DFT results

reaction Al(N(CH3)2)2(dmap)* → Al(N(CH3)2)(dmap)* + N(CH3)2* on Al-terminated NiAl(100), dmap: 1-dimethylamino-2-propoxide / rev-vdW-DF2 (remark: this method missed its lab check) / energy barrier for the surface reaction from the adsorbed initial state 0.59 eV / E_a,app (from the gas-phase reactant) -2.73 eV
reaction Ru(hfac)2(CO)2* → Ru(hfac)2(CO)* + CO* on Ru(0001) precovered with 0.6 hfac per nm², 1.59 nm² cell, hfac: hexafluoroacetylacetonate / optB88-vdW//rev-vdW-DF2 (remark: the same calculation in rev-vdW-DF2 missed its lab check on clean surfaces' barriers; an adsorbed state may be short-lived) / energy barrier for the surface reaction from the adsorbed initial state 0.26 eV
MoCl* → Mo* + Cl* step on Si-terminated Mo3Si(110) carrying a preadsorbed silicon density of 5.9 per nm², 1.35 nm² of surface per periodic cell / optB88-vdW//rev-vdW-DF2 (remark: the same calculation in rev-vdW-DF2 missed its lab check on clean surfaces' barriers; the surface itself rearranges; the top lies below the separated reactants or products) / energy barrier for the surface reaction from the adsorbed initial state 0.24 eV / ΔΔE_TS (covered − clean, each vs. gas phase) -0.51 eV
N2O(a) → N2(a) + O(a) on the Rh(111) surface with a preadsorbed chlorine density of 6.0 atoms/nm², 1.01 nm² of surface per periodic cell / optB88-vdW//rev-vdW-DF2 (remark: the same calculation in rev-vdW-DF2 missed its lab check on clean surfaces' barriers) / energy barrier for the surface reaction from the adsorbed initial state 0.44 eV / E_a,rev (from separately adsorbed products) 2.57 eV / E_a,app (from the gas-phase reactant) -0.14 eV / ΔΔE_TS (covered − clean, each vs. gas phase) 0.34 eV
the reaction Al(CH3)2Cl* → Al(CH3)Cl* + CH3* on Al-terminated γ-TiAl(110) precovered with 4.4 N(CH3)2 per nm², 1.37 nm² cell / optB88-vdW//rev-vdW-DF2 (remark: the same calculation in rev-vdW-DF2 missed its lab check on clean surfaces' barriers) / energy barrier for the surface reaction from the adsorbed initial state 1.22 eV / E_a,app (from the gas-phase reactant) 0.57 eV
elementary step NH3(ads) → NH2(ads) + H(ads) on Mo(110) at a toluene precoverage of 1.1 nm⁻², 1.75 nm² of surface per periodic cell / r²SCAN+rVV10//rev-vdW-DF2 (remark: the same calculation in rev-vdW-DF2 missed its lab check on clean surfaces' barriers) / energy barrier for the surface reaction from the adsorbed initial state 0.68 eV / E_a,rev (from separately adsorbed products) 1.70 eV
surface reaction SiH4_ad → SiH3_ad + H_ad on Si-terminated NbSi2(10-12) in the presence of 16.3 coadsorbed F per nm², 1.53 nm² of surface per periodic cell / RPBE//rev-vdW-DF2 (remark: the surface itself rearranges; it may split as it lands; the layer has a lower arrangement that the search missed; the layer rearranges into a higher form than its reference, and a lower one may exist; may include a further rebuilding of the surface; the reactant is unbound in this method, so this means little) / energy barrier for the surface reaction from the adsorbed initial state 2.17 eV
decomposition of surface-bound H2O to surface-bound OH and H on Si-terminated IrSi(011) (b < a < c) bearing an Si precoverage of 15.3 per nm², 1.57 nm² of surface per periodic cell / rev-vdW-DF2 (remark: this method missed its lab check on clean surfaces' barriers; the surface itself rearranges; the layer is metastable) / energy barrier for the surface reaction from the adsorbed initial state 0.17 eV / E_a,rev (from separately adsorbed products) 1.97 eV
reaction Si3H8* → SiH3SiH2SiH2* + H* on Si-terminated tetragonal WSi2(112) precovered with 4.0 N(CH3)2 per nm², 1.24 nm² of surface per periodic cell / rev-vdW-DF2 (remark: this method missed its lab check on clean surfaces' barriers) / energy barrier for the surface reaction from the adsorbed initial state 0.74 eV / E_a,rev (from separately adsorbed products) 1.36 eV / E_a,app (from the gas-phase reactant) 0.31 eV / ΔΔE_TS (covered − clean, each vs. gas phase) 0.60 eV
reaction Ni(acac)2* → Ni(acac)* + acac* on Ni/Si-terminated NiSi(111) precovered with 2.6 N(CH3)2 per nm², 1.54 nm² cell, acac: acetylacetonate / RPBE//rev-vdW-DF2 (remark: the layer rearranges into a higher form than its reference, and a lower one may exist; an adsorbed state may be short-lived; a lower path may have been missed; DFT didn't follow the whole path; the reactant is unbound in this method, so this means little; the top lies below the separated reactants or products) / energy barrier for the surface reaction from the adsorbed initial state -0.16 eV
decomposition of adsorbed CH3CH2CH2CH2 to adsorbed CH3CH2CH2CH and adsorbed H on silicon-terminated HfSi(210) (indexed with b < c < a) / rev-vdW-DF2 (remark: this method missed its lab check) / energy barrier for the surface reaction from the adsorbed initial state 0.76 eV
dissociation of adsorbed ZrBr2 into ZrBr* and Br* on Al-terminated ZrAl3(110) (D0₂₃ structure) / rev-vdW-DF2 (remark: this method missed its lab check; the saddle has no imaginary mode on a rigid slab) / energy barrier for the surface reaction from the adsorbed initial state 0.60 eV
surface reaction HCOOH* → CHOH* + O* over Ir(111) in the presence of 1.9 adsorbed acac groups per nm², 1.61 nm² cell, acac: acetylacetonate / optB88-vdW//rev-vdW-DF2 (remark: the same calculation in rev-vdW-DF2 missed its lab check on clean surfaces' barriers) / energy barrier for the surface reaction from the adsorbed initial state 0.96 eV / E_a,rev (from separately adsorbed products) 0.73 eV
the reaction CH3NCH* → CH3NC* + H* on Ni(111) / rev-vdW-DF2 (remark: this method missed its lab check) / energy barrier for the surface reaction from the adsorbed initial state 0.76 eV
SiOCH(CH3)2* decomposition to CH3CH(CH3)O* + Si* on the mixed Si–Ti termination of Ti5Si3(0001) / r²SCAN+rVV10//rev-vdW-DF2 (remark: the same calculation in rev-vdW-DF2 missed its lab check; run without spin, with rev-vdW-DF2's change with spin added; the program warned about an electronic state) / energy barrier for the surface reaction from the adsorbed initial state 0.41 eV
CCHCHCHC(a) → CCHCHCC(a) + H(a) on the Si-terminated (110) face of Mo5Si3 / rev-vdW-DF2 (remark: this method missed its lab check; the barrier may be too low, as DFT didn't follow the whole path; a much lower path may exist) / energy barrier for the surface reaction from the adsorbed initial state 1.50 eV